baryte (BaO4S), (100) face, film thickness 8.8 Å | optB88-vdW | electron affinity (EA) 0.54 eV
Ba2Li2S5Zr (010) in #12, film thickness 8.0 Å | rVV10 | electron affinity (EA) 2.88 eV
GeSi5 in P21/m, (010) surface, 3.9 Å film, hydrogen-capped | r2SCAN+rVV10 | electron affinity (EA) 2.82 eV
InNa5O4 (010) in #59, film thickness 11.4 Å | DFT (PBEsol) | electron affinity (EA) 2.23 eV